Computed values

[r²SCAN] CY3(11-20) surface [R-3m, rhombohedral], film thickness 5.3 Å: density of states N(E) averaged over approximately EF ± 0.2 eV = 1.242 states/eV per atom
[N12] Au6AgSn8 [R-3], (11-20) surface, 8.1 Å film (remark: doubtful): density of states N(E) averaged over approximately EF ± 0.2 eV = 0.416 states/eV per atom
[r²SCAN+D3(BJ)] AgNbZr2(110) surface [P4/mmm, tetragonal], film thickness 9.6 Å (remark: doubtful): density of states N(E) averaged over approximately EF ± 0.2 eV = 1.141 states/eV per atom
[PBEsol] IrO2, (100)-oriented film, thickness ≈ 9 Å: density of states N(E) averaged over approximately EF ± 0.2 eV = 0.717 states/eV per atom
[HISS] Mo8W [I4/mmm, tetragonal]: density of states N(E) averaged over approximately EF ± 0.2 eV = 0.378 states/eV per atom
[r²SCAN] Hf6CuZn5 [Immm], (001) surface, 20.7 Å film: density of states N(E) averaged over approximately EF ± 0.2 eV = 0.681 states/eV per atom
[mBEEF] Ga2Pt7Sn(100) surface [I4/mmm, tetragonal], film thickness 8.1 Å: density of states N(E) averaged over approximately EF ± 0.2 eV = 0.513 states/eV per atom
[optB88-vdW] TiTaO4 [P2/c], (001) surface, 5.0 Å film: density of states N(E) averaged over approximately EF ± 0.2 eV = 0.371 states/eV per atom, near-EF spin polarization = 16.64 %, maximum local spin moment = 0.421 μB
[LDA] Al2CuGaIr2Ti3(010) surface [Amm2, orthorhombic], film thickness 18.6 Å: density of states N(E) averaged over approximately EF ± 0.2 eV = 0.614 states/eV per atom
[HSE06] VMo [Pmmn], (100) surface, 9.2 Å film: density of states N(E) averaged over approximately EF ± 0.2 eV = 0.714 states/eV per atom
[r²SCAN+D4] AlCu5(10-10) surface [P-62m, hexagonal], film thickness 7.6 Å: density of states N(E) averaged over approximately EF ± 0.2 eV = 0.319 states/eV per atom
[r²SCAN] Cu3Ni2Pt(11-20) surface [P3m1, trigonal], film thickness 3.9 Å: density of states N(E) averaged over approximately EF ± 0.2 eV = 0.684 states/eV per atom, near-EF spin polarization = -49.00 %, maximum local spin moment = 1.001 μB
[r²SCAN] AlHf2N(11-20) surface [R-3m, rhombohedral], film thickness 9.5 Å: density of states N(E) averaged over approximately EF ± 0.2 eV = 0.387 states/eV per atom
[PBEsol] IrSnY(001) surface [Pnma, orthorhombic], film thickness 8.0 Å (remark: doubtful): density of states N(E) averaged over approximately EF ± 0.2 eV = 0.618 states/eV per atom
[r²SCAN] CoCuSn2 [P-6m2], (11-20) surface, 4.0 Å film: density of states N(E) averaged over approximately EF ± 0.2 eV = 0.584 states/eV per atom
[r²SCAN] V3Se4 [C2/m], (010) surface, 5.0 Å film (remark: not the ground state): density of states N(E) averaged over approximately EF ± 0.2 eV = 0.327 states/eV per atom, near-EF spin polarization = -29.81 %, maximum local spin moment = 2.221 μB